DFT results

With RPBE against the same structure, we obtain for tetragonal Al2CaS4 (space group I-4, No. 82) (compare: structure) an energy in RPBE above the lower structure in its try's report of 24 meV per atom.